Computed values

orthorhombic InGa2As3 (space group Imm2)
functional: AM05
remark: doubtful: the gap is so narrow that the bands may be crossed or inverted
calculated band gap: 0.05 eV

tetragonal CsCaP (space group P4/nmm), +0.5% biaxial strain in the (001) plane
functional: PBEsol+SOC
calculated band gap: 1.58 eV

Ag2ZnSiS2TeSe (space group P1)
functional: GW (G0W0 from PBEsol)
calculated band gap: 1.37 eV

rhombohedral CaScTeSe (space group R3m)
functional: DFT-HSE06
calculated band gap: 0.00 eV

tetragonal ordered Mg0.5Zn0.5O (space group P4/mmm), at 15 GPa
functional: DFT-HSE06
calculated band gap: 3.80 eV
experiment: Mg0.5Zn0.5O (alloy): band gap 4.5 eV (film)

rhombohedral InGa2B2Sb5 (space group R3m), at 1.5 GPa
functional: mBEEF
calculated band gap: 0.00 eV

monoclinic MgBeCd4Se2Te4 (space group C2), +1% uniaxial strain along [010]
functional: PBE0
calculated band gap: 2.35 eV

cubic Ra2ScBiO6 (space group Fm-3m)
functional: r2SCANh+SOC
calculated band gap: 3.03 eV

rhombohedral CaZnAsCl (space group R-3m)
functional: HSE06+D3(BJ)
calculated band gap: 1.88 eV

MgHgS2 (space group P-4m2), at 4 GPa
functional: DFT-r2SCAN
calculated band gap: 1.68 eV

tetragonal RbAgC2 (space group P4/mmm)
functional: TPSS
calculated band gap: 2.86 eV

CaMn2Ge2 (space group Fmmm)
functional: DFT-HSE06
calculated band gap: 0.00 eV

rhombohedral ordered In0.6Al0.4P0.4As0.6 (space group R3m)
functional: DFT-HSE06
calculated band gap: 1.40 eV

zincblende zinc telluride, +2.4% uniaxial strain along [110]
functional: RS-DDH
calculated band gap: 1.91 eV
experiment: unstrained ZnTe (F-43m): band gap 2.28 eV (298 K)

hexagonal SrCdOTe (space group P63mc)
functional: HISS
calculated band gap: 2.41 eV

monoclinic Na2SnZrTe4 (space group P2/m)
functional: r2SCAN0
calculated band gap: 0.89 eV

calcite-type gallium orthoborate, +0.8% uniaxial strain along [0001]
functional: DFT-PBEsol
calculated band gap: 4.11 eV

orthorhombic ordered AlP0.6As0.4 (space group Imm2), at 4 GPa
functional: TPSSh
calculated band gap: 1.93 eV

cubic Ag6InSn (space group Fm-3m)
functional: GAM
calculated band gap: 0.00 eV

trigonal ordered In0.75Ga0.25Sb0.25As0.75 (space group P3m1)
functional: DFT-HSE06
calculated band gap: 0.00 eV

rhombohedral PdNiF6 (space group R-3)
functional: LDA+U
calculated band gap: 1.74 eV

Ag3WO3F3 (space group R3)
functional: DFT-PBEsol
calculated band gap: 1.51 eV

Ca3Ga3Si2NbO14 (space group P321)
functional: r2SCANh
calculated band gap: 5.10 eV

tetragonal CuInSiS4 (space group I-4)
functional: DFT-HSE06
calculated band gap: 2.81 eV

rhombohedral ordered In0.75Ga0.25Se0.5S0.5 (space group R3m), at 1.5 GPa
functional: Hartree-Fock
calculated band gap: 6.87 eV

K2Na2HfTe4 (space group C222)
functional: GW (G0W0 from r2SCAN)
calculated band gap: 3.61 eV

orthorhombic KLi2As (space group Pmmn)
functional: RS-DDH
calculated band gap: 1.68 eV

orthorhombic ordered In0.8Ga0.2Sb (space group Imm2), -2.4% biaxial strain in the (001) plane
functional: DFT-HSE06
calculated band gap: 0.34 eV
experiment: unstrained In0.8Ga0.2Sb (alloy, F-43m): band gap 0.23 eV (polycrystal, 300 K, electrical and optical)

rhombohedral CsN3 (caesium azide) (space group R-3m)
functional: HSEsol
calculated band gap: 5.03 eV

rhombohedral CsIrS2 (space group R-3m)
functional: DFT-HSE06
calculated band gap: 2.27 eV

orthorhombic Fr2PdPtO4 (space group Amm2)
functional: DFT-r2SCAN
calculated band gap: 0.00 eV

tetragonal Pb3Hf2O7 (space group I4/mmm)
functional: DFT (LDA)
calculated band gap: 2.03 eV